Computed values

compound  case  theory  remark  O K-edge XANES onset energy at σ = 0.25 Mb [eV]  O K-edge absorption centroid position in the 528–548 eV window [eV]  energy of the sole O K-edge XANES peak [eV]
low-density a-InGaZnO4 (ρ = 5.53 g/cm³)  mean spectrum of 64 random O atoms, undefected, smeared by 1 eV, with the energy correction that puts the ZnO peak at its measured position  r2SCAN with half a core hole  such values missed their lab check; a learned potential made the glass  531.90  538.86  536.7